r²SCAN gives W2Mo5C7 [P-6m2] a density of states within about 0.4 eV of the Fermi level of 0.196 states/eV per atom.
optPBE-vdW predicts that BaPt3Cu2 [P6/mmm] has a density of states within about 0.4 eV of the Fermi level of 0.519 states/eV per atom.
rMS-RPBEl predicts that Mg3Y2Au2 [Cmmm] has a density of states within about 0.4 eV of the Fermi level of 0.586 states/eV per atom.
HSE predicts that a neutral C interstitial defect in Ti4SbN2S [P-6m2] (supercell of 32 atoms) has a density of states within about 0.4 eV of the Fermi level of 0.320 states/eV per atom.
MVS gives a substitutional Zr impurity at the Nb site (6-fold site) in Nb3Si2 [P4/mbm] (1/18 substitution) a density of states within about 0.4 eV of the Fermi level of 0.521 states/eV per atom.
HSEsol gives a substitutional Fe impurity at the Mn site (15-fold site) in Mn5Si3 [P6_3/mcm] (1/20 substitution) (remark: doubtful: the cell isn't fully relaxed) a density of states within about 0.4 eV of the Fermi level of 0.273 states/eV per atom.
optB88-vdW predicts that Sc2Hf2Ir3 [R-3m] has a density of states within about 0.4 eV of the Fermi level of 0.411 states/eV per atom.
r2SCAN-L predicts that the neutral Ti vacancy in TiHf2C2N [P3m1] (supercell of 24 atoms) has a density of states within about 0.4 eV of the Fermi level of 0.226 states/eV per atom.